Calculated properties

hexagonal GaN, Fe substituting for Ga (Fe_Ga), neutral defect with 5 unpaired electrons, concentration 1 × 10²⁰ cm⁻³
functional: HSE06 (partly with r²SCAN force constants) + T-matrix and Boltzmann transport
remark: the same calculation in r2SCAN missed its lab check; leaves out scattering by the defect's spin or reorientation
mean phonon-defect scattering rate from the mass change alone (1 THz): 0.0017 ns⁻¹
mean phonon-defect scattering rate from the mass change alone (1.5 THz): 0.0088 ns⁻¹
mean phonon-defect scattering rate from the mass change alone (2 THz): 0.029 ns⁻¹
mean phonon-defect scattering rate from the mass change alone (3 THz): 0.17 ns⁻¹
mean phonon-defect scattering rate from the mass change alone (4 THz): 0.78 ns⁻¹
mean phonon-defect scattering rate from the mass change alone (6 THz): 6.1 ns⁻¹

wurtzite GaN containing 16.7 at.% indium relative to total cations, (0001)-oriented film at +3% biaxial strain, single Ga40In8N48 special quasirandom structure
functional: GGA-PBEsol
remark: not checked against measurements
static permittivity perpendicular to c (at fixed strain): 11.98
static permittivity along c (at fixed strain): 12.58

hydroxylated monoclinic HfO2(-111), with 2.3 terminal OH and 2.3 bridging OH per nm², (dimethylamino)trimethylsilane adsorbed, 1.31 nm² cell
functional: HSE06-D3(BJ)//r²SCAN+rVV10
remark: not checked against measurements
molecular adsorption energy (negative if bound): -1.32 eV

cubic Si (Fd-3m, #227), cleavage through a sheet of Al on Si sites in the (111) plane, 1 Al per 4 primitive in-plane unit cells (planar density 1.95 × 10¹⁴ cm⁻²), electrically neutral cell, cleaved between layers initially 2.36 Å apart, Al on the relaxed fracture surface
functional: r²SCAN
Bader charge of Al: 1.76 e
shortest Al-Si distance: 2.383 Å
height of Al above the outermost host atom: -0.58 Å
magnetic moment of Al: 0.02 μB